DFT results

MoWN₂ (P6₃/mmc) by PBEsol -> density of states within about 0.2 eV of the Fermi level 0.344 states/eV per atom, shear modulus (Hill average) 220.9 GPa, Young's modulus (Hill average) 559.4 GPa, elastic constant C11 654.8 GPa, elastic constant C12 259.8 GPa, elastic constant C13 239.2 GPa
W₃Mo (Fm-3m) by PBE -> density of states within about 0.2 eV of the Fermi level 0.520 states/eV per atom, mean Fermi velocity 5.112 10⁵ m/s